1. Al(N(CH3)2)(dmap) adsorbed on Al/Cu-terminated θ-CuAl2(101), dmap: 1-dimethylamino-2-propoxide: rev-vdW-DF2 d<sub>min</sub>(Al–Cu), adsorbate Al to surface Cu 2.34 Å, shortest bond from adsorbate Al to surface Al 2.79 Å, d<sub>min</sub>(O–Al), adsorbate O to surface Al 1.96 Å, d<sub>min</sub>(N–Al), adsorbate N to surface Al 2.12 Å, r<sub>max</sub>(C–C), adsorbate-internal bonds 1.53 Å, Al–O bond length in the adsorbate 1.86 Å
2. AlH<sub>3</sub>Cl on the (001) face of Al/Cu-terminated η2-CuAl in the b < c < a setting: rev-vdW-DF2 d<sub>min</sub>(Al–Cu), adsorbate Al to surface Cu 2.62 Å, shortest bond from adsorbate Al to surface Al 2.70 Å, d<sub>min</sub>(H–Al), adsorbate H to surface Al 1.69 Å, Al–Cl bond length in the adsorbate 2.13 Å, longest Al–H bond in the adsorbed species 1.83 Å